DFT results

Compound & Symmetry & Functional & Lowest plasma energy Ep over electric-field directions [eV] & Solar absorptance of a flat surface [%] & −ε′/ε″ (633 nm) & Optical reflectivity at a wavelength of 633 nm [%] & T_vis (daylight, 10 nm thick film) [%] \\
\hline
Au2 In2 Li3 Mg1 & P-4m2 & r²SCAN & 7.01 & 24 & 3.61 & 86 & 72 \\